First-principles data

S at the coincidence boundary between Ir (111) and Ti (0001), substituting on the most open Ir site, one solute atom per 1.02 nm², matched at 16:13 surface cells, rotated by 13.9°, Ti strained by 2.7% and 2.7% by r²SCAN (remark: not checked against measurements; an idealized interface, with no sites tried inside the Ti; the interface's composition is only metastable; a lower structure may exist; a lower, rearranged form isn't counted; the solute relaxes over 1 Å off that site) -> segregation energy from a substitutional site in bulk Ir (negative if bound) -1.09 eV
a-InGaZnO (In:Ga:Zn = 2:2:1), In atom (neighbours O at 2.10, 2.11, 2.13, 2.14 and 2.28 Å; nearest metal Zn at 3.10 Å; 3.76 Å from the defect) at interstitial H (charge +1; as a hydroxyl; nearest metals Ga at 2.3 Å, Ga at 2.5 Å, Ga at 2.6 Å, In at 2.7 Å and In at 3.5 Å) by HSE06 ΔSCF on r2SCAN geometries (remark: not checked against measurements; a learned potential made the glass; includes a lasting rearrangement of the glass; without the cell's charged background, about 0.2 eV higher per unit of positive charge) -> core-level In 3d binding-energy shift (relative to its element's mean in the defect-free film) 0.13 eV
amorphous Si3N4 with 4.3 NH2 and 4.3 NH per nm², tetraisopropoxohafnium adsorbed on a full inhibitor layer of acetylacetone (enol) (bound by Hacac + NH2* → C5H7O2* + NH3; 3.4 per nm²), less one molecule per cell,, 1.16 nm² cell by HSE06-D3(BJ)//r2SCAN+rVV10 (remark: not checked against measurements; crowded by its periodic images; one patch of a glass that a learned potential made; the slab has a lower form) -> molecular adsorption energy (negative if bound) -1.23 eV
free pair of neutral selenium and palladium atoms, lowest electronic state found, classical scattering by the repulsive part of the potential, Pd striking Se at rest, by laboratory energy by scalar-relativistic r2SCAN (remark: not checked against measurements) -> nuclear stopping cross section (at 235 eV) 509 eV Å², nuclear stopping cross section (at 704 eV) 1000 eV Å², nuclear stopping cross section (at 2348 eV) 1850 eV Å², nuclear stopping cross section (at 7043 eV) 2910 eV Å²
organosilicate glass (SiCOH) with one methyl group to each Si (modelled as Si22C22O33H66), reaction Si-O + NH3 → Si-NH2 + H-O of one molecule with one Si-O bond, mean over 3 typical bonds by PBE0-D3(BJ) on r2SCAN+rVV10 geometries (remark: barely checked against measurements; the glass is a bond-switching model; probably about 0.2 eV too low, to judge by coupled cluster on molecules) -> transition-state energy (relative to the free gas and the empty glass) 1.58 eV, activation barrier (from the molecule's lowest state beside the bond) 1.67 eV
a-HfO$_2$ (6.7 OH/nm²), reaction [C6H5N]H* + Hf(NEtMe)4 → [C6H5N]Hf(NEtMe)3* + HNEtMe (Hf(NEtMe)4 = tetrakis(ethylmethylamido)hafnium) at a full inhibitor layer of aniline (bound by aniline + OH* → C6H6N* + H2O; 4.2 per nm²), less one molecule per cell,, 1.19 nm² cell by r2SCAN+rVV10 (remark: not checked against measurements; one patch of a glass that a learned potential made) -> transition-state energy (relative to the separated reactants) 0.14 eV, reaction energy (from the separated reactants to the adsorbed products) -0.04 eV, reaction energy (from the separated reactants to the separated products) 0.18 eV
Al (aluminum) [Fm$\bar{3}$m], boron atoms inserted at random interstitial positions, 2.9 per 100 lattice sites by GGA-PBEsol -> root-mean-square displacement of the atoms from their lattice sites 0.07 Å, largest principal strain against the perfect crystal at equal volume (in any cell, uncertain by up to 2 points) 0.2 %, mean number of Al neighbors of an interstitial 6
Ni5Al3 [Cmmm], interstitial Ni, with the a axis shorter than b by r²SCAN (remark: this method missed its lab check on diffusion in compounds) -> activation energy of diffusion, formation plus migration (along c, stoichiometric crystal at 300 °C) 4.26 eV
GaAs (gallium(III) arsenide), V$_{\mathrm{Ga}}$-B$_{\mathrm{Ga}}$ associate, charge -3, Cs symmetry by HSE06 at r2SCAN's lattice -> mean distance from B to 4 As neighbours (for the defect's B, 64-site cell, one k-point) 2.167 Å
regular Hf-O bond near the a-HfO$_2$/a-In$_2$O$_3$ interface, 2.0 Å into the amorphous HfO2 from interface 1, total charge 0, reaction: Hf-O + H2 → Hf-H + H-O by r²SCAN (remark: one path at one site in one model; may include a change elsewhere in the stack; not checked against measurements) -> energy of the initial state relative to the neutral site alone and H2 in the gas 0.73 eV, energy of the transition state relative to the neutral site alone and H2 in the gas 1.56 eV, energy of the final state relative to the neutral site alone and H2 in the gas 1.05 eV
gaseous Sn(iPr)(NMe2)3, name: tris(dimethylamido)(isopropyl)tin by PBE0-D3(BJ)//ωB97X-D3(BJ) (remark: not checked against measurements) -> vertical ionization energy 7.02 eV, adiabatic ionization energy 6.73 eV, adiabatic electron affinity 0.09 eV, anion vertical detachment energy 1.19 eV
Nb(CH$_3$O)$_5$(a) + H(a) → Nb(CH$_3$O)$_4$(a) + CH$_3$OH(a) on NbSi$_2$(10$\bar{1}$2) (Si-terminated) by harmonic transition-state theory on rev-vdW-DF2 (remark: this method missed its lab check on barriers; the barrier may be far too high, as the path may not begin at the reactant's lowest pose) -> log10 of the forward rate constant in s⁻¹ (200 °C, per site at unit coverages) -0.5, log10 of the forward rate constant in s⁻¹ (300 °C, per site at unit coverages) 2.1, log10 of the forward rate constant in s⁻¹ (400 °C, per site at unit coverages) 3.9, log10 of the backward rate constant in s⁻¹ (300 °C, per site at unit coverages) 8.7
uncharged aqueous species [Ta(NH$_2$O)(OH)$_4$(H$_2$O)], distorted pentagonal bipyramidal, singlet, ligand bound by 1 O on N and 1 amine N; ligand, in any protonation state: hydroxylamine by ωB97M-V/SMD//B3LYP-D4 with no outer waters -> Wiberg bond order from Ta to the ligand's O on N 0.63, Wiberg bond order from Ta to the ligand's amine N 0.43, lowest Wiberg bond order from Ta to hydroxide 0.74, highest Wiberg bond order from Ta to hydroxide 0.84, Wiberg bond order from Ta to water 0.27
aqueous-phase conversion of [Sc(H$_2$O)$_7$]³⁺ to [Sc(C$_5$H$_7$O$_2$)(H$_2$O)$_5$]²⁺ by uptake of C$_5$H$_7$O$_2$⁻ and loss of 2 H$_2$O, ligand, in any protonation state: acetylacetonate by PBE0-D3(BJ)/SMD//B3LYP-D4 with 12 explicit outer waters (remark: the same calculation in ωB97M-V/SMD missed its lab check; the method's mean absolute error on like measurements is 2.2 log units) -> log10 of the binding constant at 25 °C 11.3
an isolated pair of neutral Kr and Ir atoms, lowest electronic state found, relative to the separate atoms by scalar-relativistic r2SCAN (remark: not checked against measurements) -> interaction energy (0.8 Å apart) 590.7 eV, interaction energy (0.9 Å apart) 364.2 eV, interaction energy (1 Å apart) 227.4 eV
dissociation of adsorbed CH$_3$N into adsorbed CH$_3$ and an adsorbed N atom on Ni-terminated δ-Ni$_2$Si(100) (axes b < a < c) by rev-vdW-DF2 (remark: not checked against measurements) -> reaction energy (each species adsorbed separately) 0.37 eV